compound & space group & system & method & result \\
\hline
YAl3N4 & Cm & Ge on Y's site, an ordered alloy & DFT-HSE06 & nearest-neighbour Ge–N distance, charge state +1 1.84 Å; off-centre displacement of the Ge atom at charge +1 0.04 Å \\
alpha-Si$_{3}$N$_{4}$ & - & Ge-on-Si substitution, Wyckoff position 6c, coordinated by 4 N at an average distance of 1.74 Å & DFT-HSE06 & nearest-neighbour Ge–N distance, charge state 0 1.81 Å; off-centre displacement of the Ge atom at charge 0 0.03 Å; nearest-neighbour Ge–N distance, charge state -2 1.99 Å; off-centre displacement of the Ge atom at charge -2 1.62 Å \\